Computed values

Task: estimate the r²SCAN on r²SCAN+rVV10 geometries result for a surface N atom (bonded to 2 Si, and to Si of the adsorbate; 0.1 Å below the adsorbate-free surface's top heavy atom) beside reacted SiMe3Cl (split into C3H8Si (on N and Si), H (on N) and Cl (on Si)) on adsorbate-free β-Si$_3$N$_4$(0001) (coverage 0.67 per nm²) (remark: the surface is metastable, as it has a lower form; other products may be lower).
Answer: net Bader charge of the nitrogen atom in the ground state -2.30 e and Q$_{Bader}$ of N (final state, incl. core-hole charge) -1.72 e

Q: What does r²SCAN on r²SCAN+rVV10 geometries give for an N atom (in C9H17N2O3Zr; bonded to 2 C and Zr; accepting an H bond from O; one of 2 alike) of the adsorbed product of the step O-Zr(C5H5)(NMe2)2* + O3 → O-Zr(C5H5)(NMe2)(NMeCH2-OOOH)* (earlier: ZrCp(NMe2)3 binds at O-H and loses NMe2 as HNMe2) on α-cristobalite SiO$_2$(101) with 4.9 Q³ silanols/nm² (coverage 0.61 per nm²) (remark: the product may have lower forms)?
A: The net Bader charge of the nitrogen atom in the ground state is -1.30 e, the Q$_{Bader}$ of N (final state, incl. core-hole charge) is -1.21 e, the number of electrons gained by the adsorbate on core-hole formation from Bader analysis, which overestimates the charge transfer is 0.16 and the full span of initial-state N 1s XPS shifts within the set of like atoms (highest − lowest) is 0.11 eV.